| Crystal | System | Functional | Remark | Nuclear quadrupole coupling constant C_Q of ²H [MHz] | EFG asymmetry parameter η |
|---|---|---|---|---|---|
| a-In–Ga–Zn–O with cation ratio In:Ga:Zn = 1:1:2 | H atom (of a hydroxyl; nearest O at 1.001 and 1.67 Å; its O has Zn at 1.90 Å (which has 4 O), Zn at 2.03 Å (4 O), Zn at 2.19 Å (4 O)) at interstitial H (charge -1; as a hydroxyl; nearest metals Zn at 2.4 Å, Zn at 2.5 Å, Zn at 2.6 Å, Zn at 2.7 Å and In at 2.8 Å) | HSE06 on r2SCAN geometries | such values missed their lab check, which had only other elements; a learned potential made the glass; it may ionize in a larger cell; metals trap two of the electrons, and in HSE06 such forms are almost never as stable as charge +1 | 0.190 | 0.08 |
| a-In–Ga–Zn–O with cation ratio In:Ga:Zn = 3:2:1 | H atom (neighbours In at 1.94 Å (which has 5 O), In at 2.23 Å (5 O), In at 2.24 Å (5 O); nearest O at 2.61 and 2.65 Å) at an O vacancy holding two H (charge +2; as one H on metal and a hydroxyl; the missing O was bonded to 3 In and 1 Ga; nearest metals In at 2.1 Å, In at 2.2 Å, Ga at 2.4 Å, In at 2.4 Å and Ga at 3.7 Å) | LAK on r2SCAN geometries | such values missed their lab check, which had only other elements; a learned potential made the glass | 0.021 | 0.50 |
| amorphous In-Zn oxide (In:Zn = 1:3) | H atom (neighbours Zn at 1.65 Å (which has 3 O), Zn at 1.78 Å (3 O); nearest O at 2.70 and 2.90 Å) at an O vacancy holding one H (charge +1; as H on metal; the missing O was bonded to 1 In and 3 Zn; nearest metals Zn at 2.0 Å, Zn at 2.1 Å, In at 2.4 Å, Zn at 2.8 Å and Zn at 3.4 Å) | LAK on r2SCAN geometries | such values missed their lab check, which had only other elements; a learned potential made the glass; the sign means little, as η is near 1 | -0.041 | 0.98 |
| amorphous indium gallium oxide with an atomic In:Ga ratio of 3:1 | H atom (neighbours In at 1.78 Å (which has 5 O), In at 2.36 Å (5 O); nearest O at 2.54 and 2.67 Å) at an O vacancy with one H 3.6 Å away (charge -1; as H on metal; the missing O was bonded to 3 In and 1 Ga; the metals nearest to the vacant site are Ga at 1.3 Å, In at 1.7 Å, In at 2.6 Å, In at 2.6 Å and In at 3.7 Å) | HSE06 on r2SCAN geometries | such values missed their lab check, which had only other elements; a learned potential made the glass; metals trap two of the electrons, and in HSE06 such forms are almost never as stable as charge +1 | 0.057 | 0.08 |